YScN2(001) (space group No. 141) (film 13.9 angstroms in thickness) was studied in HSE06, where its calculated band gap equals 1.03 eV.
Mg2ZnS2Se(110) (space group No. 36) (film 12.0 angstroms in thickness) was studied in r²SCAN, where its calculated band gap equals 3.54 eV.
Ru4FeIr4(101) (space group No. 139) (film 3.4 angstroms in thickness) was studied in HSE06, where its calculated band gap equals 0.00 eV.
HfZrNb2N4 (space group No. 156) was studied in r²SCAN, where its calculated band gap equals 0.00 eV.
In3Ga5NAs7 (space group No. 1) was studied in PBEsol, where its calculated band gap equals 0.00 eV.
Cu2ZnGeSe3Te (space group No. 8) was studied in HSE06, where its calculated band gap equals 0.67 eV.
V3W(001) (space group No. 63) (film 4.3 angstroms in thickness) was studied in r²SCAN, where its calculated band gap equals 0.00 eV.
Within HSE06, CuO2Br (space group No. 166) is found to have a calculated band gap of 0.00 eV.
Within LDA, the (001) facet of Ba2GeO4 (dibarium germanate) (space group No. 139) (film 19.4 angstroms in thickness) is found to have a calculated band gap of 2.21 eV.
Sc5IrZn4 (space group No. 123) was studied in r²SCAN+rVV10, where its calculated band gap equals 0.00 eV.
Within HSE06, the (100) surface of BiAlO3 (space group Pnma) (10.8 Å film) is found to have a calculated band gap of 3.52 eV.
YWN3 (space group C2/m) was studied in HSE12s, where its calculated band gap equals 1.34 eV.